Calculated properties

| Formula | Space group | Functional | Remark | Maximum zone-center phonon frequency (no LO-TO splitting) [1/cm] |
|---|---|---|---|---|
| Mg₇SnO₈ | R-3m | MACE-MPA-0 (machine-learned potential) | without LO-TO splitting | 604 |